[r2SCAN+rVV10] NdHg (100)/SnO (001) (remark: this method failed a lab check: work of separation): work of separation (WoS) = 1.06 J/m²